1. N segregated at the fcc Ir Σ5 (210)[001] symmetric tilt GB, solute coverage 1.21 atoms/nm²: RPBE (remark: the same calculation in r2SCAN missed its lab check) segregation energy at the most stable site, relative to the most stable site in bulk Ir (negative = bound) -1.12 eV